formula & symmetry & system & method & remark & result \\
\hline
Ga$_{2}$Al$_{3}$O$_{8}$ & C2/m & - & r2SCAN & - & cell volume per atom 10 A^3/atom \\
cubic spinel ZnAl$_{2}$S$_{4}$ & - & - & DD-RSH-CAM with spin-orbit coupling & - & calculated E$_{g}$^dir − E$_{g}$ (DD-RSH-CAM) 0.00 eV \\
Cu$_{2}$GeO$_{3}$ & P$\bar{1}$ & - & r2SCAN & - & mass density 5.87 g/cc; energy relative to competing phases 128 meV/atom; cohesive energy (E$_{coh}$) 4.40 eV/atom; density of states at the Fermi level 0.02 per eV per atom \\
Au2Bi3 & P63/mmc & (11-20) surface & r2SCAN+rVV10 & - & WF 4.2 eV \\
CuZn2AlTe4 & I-42m & - & HSE06 & - & calculated E$_{g}$ (direct) 2.26 eV \\
ordered K$_{0.5}$Na$_{0.5}$NiO$_{2}$ & P1 & temperature: 300 & r2SCAN+U & without scattering by spins & lattice thermal conductivity along the most conductive direction at 300 K (BTE, r2SCAN+U) 4.86 W/(m·K); average κ$_{L}$ at 300 K without isotope scattering (r2SCAN+U, phonon BTE) 2.41 W/(m·K); κ$_{L}$ along a at 300 K (BTE, r2SCAN+U) 1.25 W/(m·K); κ$_{lat}$,b (300 K, BTE, r²SCAN+U) 1.28 W/(m·K); c-axis lattice thermal conductivity at 300 K from the Boltzmann transport equation with r2SCAN+U 4.86 W/(m·K) \\
ScZrTc$_{4}$ & P6$_{3}$mc & spin-orbit: if heavy & r2SCAN with the coupling to phonons & - & r2SCAN electronic specific heat coefficient γ, including any spin-orbit correction 28.17 mJ/(mol K²) \\
VAl$_{3}$B$_{8}$ & P6/mmm & - & r2SCAN & - & formation energy -0.2 eV/atom \\
(10$\bar{1}$)-oriented ordered Cs$_{2}$Te$_{1.5}$S$_{1.5}$ surface & P2$_{1}$ & - & r2SCAN+rVV10 & - & specific surface energy 0.3 J m⁻² \\
NaHgCdInTe4 & I-4 & - & r2SCAN & - & compression modulus 32 GPa \\
Ba$_{2}$Pt$_{2}$PbGe & P2$_{1}$ & - & r2SCAN & - & cell volume per atom 29 A^3/atom \\
FeAl$_{4}$N$_{5}$ & I$\bar{4}$ & - & r2SCAN & - & largest local moment 3.58 μB; magnetisation μ$_{0M}$ 0.00 T; ferromagnetic stabilization energy relative to the lowest competing magnetic order -10 meV per magnetic atom \\